When orthorhombic ordered Cd0.5Zn0.5W2O5 (Amm2, No. 38) is calculated with r²SCAN, the volume is 13.9 Å³ per atom.
We ran GGA-PBE on orthorhombic Ga2MnMgAs2 (Pnma, No. 62) and found that its volume is 18.4 Å³ per atom.